DFT results

## quartz (SiO$_{2}$) (P3$_{2}$21), point defect Nb$_{Si}$, charge -1, spin 1, about C2 symmetry, nucleus: Nb with 4 O at 1.97 to 2.02 Å, part of the defect and with the most spin
DD-PBE0 on HSE06 geometries results
remark: not checked against measurements
C$_{Q}$(⁹³Nb): -92.6 MHz